La3AgZn [Cmcm] / r2SCAN meta-GGA / nearest-neighbour La–Zn distance: 3.22 Å / nearest-neighbour La–Ag distance: 3.23 Å
Ba2NiPaS5 [Cmc2_1] / r2SCAN meta-GGA / mean Ni spin moment together with the spin it induces in its surroundings: 0.83 μB
C12H12NaO12Yb [C222_1] / r2SCAN+rVV10 / distance to the convex hull: 131 meV per atom / energy of cohesion: 5.12 eV/atom / theoretical density: 2.41 g/cm3 / formation enthalpy with spin-orbit coupling: -0.958 eV/atom
Rb8Co3O8 [C2/m] / r2SCAN+U / effective electron mass in the b direction: 22 mₑ
ZnNi2SbO6 [R3] / r2SCAN+U / calculated band gap: 0.0 eV
AlSiO3(OH) [P2_1/c] / r2SCAN meta-GGA / shear modulus μ: 115 GPa / tensile modulus: 272 GPa / Poisson's ratio σ: 0.18 / theoretical density: 3.70 g/cm3 / bulk modulus −V(∂P/∂V): 107 GPa / elastic anisotropy index Aᵁ: 1.7; vs observed: density 3.84 g/cm³ (phase Egg)
Y8CAs3Se3 [R-3m] / r2SCAN+rVV10 / plasma energy: 3.04 eV / root-mean-square Fermi velocity: 4.41 ×10⁵ m/s / ρλ: 26.2 ×10⁻¹⁶ Ω m² / lowest plasma frequency ω_p: 3.02 eV / ω_p,max: 3.07 eV / ρλ product along the best axis: 25.9 ×10⁻¹⁶ Ω m²
ScRhGe [P4/nmm] / r2SCAN meta-GGA / Sc 3d electron count per atom (filled states): 1.8 / mean energy of the filled scandium 3d states measured from the Fermi level: -2.05 eV / Rh 4d electron count per atom (filled states): 8.3 / mean energy of the filled rhodium 4d states measured from the Fermi level: -3.10 eV / Ge 4s electron count per atom (filled states): 1.4 / mean energy of the filled germanium 4s states measured from the Fermi level: -9.23 eV
Ca2YS3 [Immm] / r2SCAN meta-GGA / maximum ρλ over the transport axes: 24.9 ×10⁻¹⁶ Ω m²
KAgInF6 [C2] / r2SCAN meta-GGA / volume magnetization μ_0M: 0.073 T
Tl2PuBr2Cl4 [C2/m] / r2SCAN+rVV10 / formation energy from the elements: -1.6 eV/atom
CaCu3Fe2Sb2O12 [Pn-3] / r2SCAN+U / calculated band gap: 2.2 eV